rev-vdW-DF2 run on the reaction CHC* → C2* + H* on Al-terminated Al3Ti(110) (remark: not checked against measurements) finished: reaction energy relative to isolated adsorbed species, without coadsorbate interactions = 0.48 eV
DFT-r2SCAN run on amorphous Ga2O3, O atom (bonded to 3 Ga at 1.88 to 1.93 Å), defect-free, quenched sample 3 (remark: such values missed their lab check; a learned potential made the glass) finished: NQCC C_Q for ¹⁷O = 5.32 MHz, quadrupolar asymmetry = 0.26